{"compound": "beta-trisilicon tetranitride", "space_group": "P63/m", "system": "tantalum interstitial, charge -2, spin 1/2, about C1 symmetry, nucleus: N with 3 Si at 1.73 to 1.74 Å, 3.4 Å from the atom with the most spin", "method": "HSE06 hybrid DFT", "remark": "a lower, rearranged state exists", "isotropic ¹⁴N hyperfine coupling a [MHz]": 3.00, "axial ¹⁴N hyperfine coupling b (A∥ = a + 2b) [MHz]": 0.61, "quadrupole coupling eQVzz/h of ¹⁴N [MHz]": -2.39, "field-gradient asymmetry η": 0.11, "net spin on the atom (in its Voronoi cell) [electrons]": 0.024, "net s spin on the atom (in its PAW sphere) [electrons]": 0.001}
{"compound": "hexagonal gallium mononitride", "system": "nitrogen-on-gallium antisite defect, charge +1, spin 1/2, about C3v symmetry, nucleus: N with 3 N at 1.45 Å, part of the defect and with the most spin", "method": "DD-PBE0 on HSE06 geometries", "isotropic ¹⁴N hyperfine coupling a [MHz]": 104, "axial ¹⁴N hyperfine coupling b (A∥ = a + 2b) [MHz]": 28.6, "quadrupole coupling eQVzz/h of ¹⁴N [MHz]": -5.12, "net spin on the atom (in its Voronoi cell) [electrons]": 0.452}